Simulation summary

| crystal | space group | case | theory | remark | result |
|---|---|---|---|---|---|
| trigonal Nb2W2STe7 | P3m1, No. 156 | - | r2SCAN+rVV10 | - | near-Fermi-level density of states (DOS, window half-width ≈ 0.4 eV) 0.465 states/eV per atom |
| orthorhombic ordered Ta0.25Nb0.75O2(001) surface | Immm, No. 71 | 7.0 Å slab | hybrid DFT (HSE06) | - | theoretical bandgap energy 0.00 eV |
| tetragonal CrIr2Rh | I-4m2, No. 119 | - | MS1 | - | near-Fermi-level density of states (DOS, window half-width ≈ 0.4 eV) 0.805 states/eV per atom; spin polarization P close to the Fermi level 19.34 %; maximum atom-resolved spin moment 1.861 μ_B |
| cubic Cs2AgGaCl6 | Fm-3m, No. 225 | - | r2SCAN+SOC | doubtful: it includes the strain energy of another functional's geometry | ΔEf -1.63 eV atom⁻¹ |